cubic Y2O3 in Ia-3, Si on Y's site next to interstitial O, charge +1, C1 symmetry, atom: the defect's O, with 1 O, 1 Si and 2 Y as neighbours
functional: r2SCAN
on-site force constant (stiffest axis, with all other atoms held): 31.8 eV/Å²
on-site force constant (middle axis, with all other atoms held): 12.5 eV/Å²
on-site force constant (softest axis, with all other atoms held): 4.00 eV/Å²

3C-silicon carbide in F-43m, no. 216, hydrogen–vacancy defect pair (H_i–V_C), 3C polytype, charge 0, C2v symmetry, atom: the defect's H, with 2 Si as neighbours
functional: r2SCAN
on-site force constant (stiffest axis, with all other atoms held): 6.02 eV/Å²
on-site force constant (middle axis, with all other atoms held): 3.89 eV/Å²
on-site force constant (softest axis, with all other atoms held): 2.98 eV/Å²
harmonic zero-point energy with H less that with D: 57 meV

zinc-blende GaAs in F-43m, Mg on Ga's site next to S on As's site, charge 0, C3v symmetry, atom: the defect's Mg, with 1 S and 3 As as neighbours
functional: r2SCAN
on-site force constant (stiffest axis, with all other atoms held): 7.35 eV/Å²
on-site force constant (middle axis, with all other atoms held): 7.35 eV/Å²
on-site force constant (softest axis, with all other atoms held): 6.60 eV/Å²

wurtzite aluminum nitride, gallium–boron defect pair (Ga_Al–B_Al), charge +1, C1 symmetry, atom: the defect's B, with 3 N as neighbours
functional: r2SCAN
on-site force constant (stiffest axis, with all other atoms held): 27.4 eV/Å²
on-site force constant (middle axis, with all other atoms held): 26.6 eV/Å²
on-site force constant (softest axis, with all other atoms held): 16.8 eV/Å²

wurtzite gallium nitride in P63mc, no. 186, lithium substitutional on gallium (Li_Ga), charge -2, C3v symmetry, atom: the defect's Li, with 4 N as neighbours
functional: r2SCAN
on-site force constant (stiffest axis, with all other atoms held): 5.92 eV/Å²
on-site force constant (middle axis, with all other atoms held): 5.91 eV/Å²
on-site force constant (softest axis, with all other atoms held): 5.46 eV/Å²

2H-tungsten diselenide, hydrogen–chlorine defect pair (H_i–Cl_Se), 2H polytype, at the measured lattice, charge 0, Cs symmetry, atom: the defect's Cl, with 1 H, 2 W and 2 Se as neighbours
functional: r2SCAN
on-site force constant (stiffest axis, with all other atoms held): 9.37 eV/Å²
on-site force constant (middle axis, with all other atoms held): 7.44 eV/Å²
on-site force constant (softest axis, with all other atoms held): 7.17 eV/Å²

HfO2 in Pca21, Sc on Hf's site next to Si on Hf's site, charge -1, C1 symmetry, atom: the defect's Si, with 4 O as neighbours
functional: r2SCAN
remark: the structure may be metastable in r2SCAN
on-site force constant (stiffest axis, with all other atoms held): 36.7 eV/Å²
on-site force constant (middle axis, with all other atoms held): 30.5 eV/Å²
on-site force constant (softest axis, with all other atoms held): 24.5 eV/Å²